formula; case; method; remark; workfunction [eV]
(110)-oriented CsCl-type MnV surface; 4.1 Å thick film; GGA-PBE; doubtful; 4.5
SZr; thin film exposing the (110) face, with a thickness of about 8 Å; GGA-PBE; -; 3.0